[DFT-r2SCAN] Al1 Ca1 Ga1 Ni2 (I-4m2): density of states within about 0.2 eV of the Fermi energy = 0.561 states/eV per atom
[DFT-HSE06] C3 O1 Sn4 (Cmmm): density of states within about 0.2 eV of the Fermi energy = 0.168 states/eV per atom
[DFT-r2SCAN] CsCl-type CdLa: density of states within about 0.2 eV of the Fermi energy = 1.304 states/eV per atom, ⟨v_F⟩ = 2.921 10⁵ m/s, Voigt–Reuss–Hill shear modulus = 19.28 GPa, VRH-averaged elastic modulus E = 50.79 GPa, elastic stiffness coefficient c11 = 57.98 GPa, elastic stiffness coefficient c12 = 40.41 GPa
[MS-B86bl] Hg2 S1 Se2 Zn1 (P3m1), at 3 GPa: density of states within about 0.2 eV of the Fermi energy = 0.415 states/eV per atom
[MS0] Hf4 Mg1 N2 Te1 (P-6m2): density of states within about 0.2 eV of the Fermi energy = 0.456 states/eV per atom
[WC] Ir3 Ni1 Pt2 (C2/m): density of states within about 0.2 eV of the Fermi energy = 1.359 states/eV per atom
[DFT-r2SCAN] Co2 Fe5 Ni1 (R3m), +2.4% biaxial strain in the (0001) plane: density of states within about 0.2 eV of the Fermi energy = 0.680 states/eV per atom, spin polarization around the Fermi energy = -58.62 %, maximum local spin moment = 3.050 μ_B, E(ε) − E(0) = 15.80 meV per atom, average in-plane stress (tensile positive) = 8.954 GPa
[MS-PBEl] Co1 Mg2 Sn1 (P6_3/mmc): density of states within about 0.2 eV of the Fermi energy = 0.567 states/eV per atom